DFT results

HSE06 hybrid DFT gives Sc2Co7NiAl2 intermetallic (P21, monoclinic) (middle impurity pair) (remark: doubtful: it includes the strain energy of another functional's geometry) a pair interaction energy E_int (negative values indicate attraction) of -0.077 eV.
DFT-LDA gives a sheet of hafnium platinum sulfide HfPtS4 (C2/m, monoclinic) (thickness of 2 layers) a CBM depth below vacuum of 5.2 eV.
BEEF-vdW gives germanium at the aluminum position (Ge_{Al}) (next to 2 Co, 2 Ni and 4 Pt) in CoPt3Ni2Al6 intermetallic (C2/m, monoclinic) (substituted fraction x = 1/12) (remark: not the ground state) an average DOS within approximately ±0.4 eV of the Fermi level of 0.419 states/eV per atom, a spin polarization P close to the Fermi level of -13.36 %, a total magnetic moment per cell of 2.113 Bohr magnetons and a highest spin moment of any atom of 0.956 Bohr magnetons.
HSE06 hybrid DFT predicts that the (10-10) surface of InGa3Al2N6 (P31m) (4.8 Å film) has a calculated VBM–CBM gap of 2.5 eV.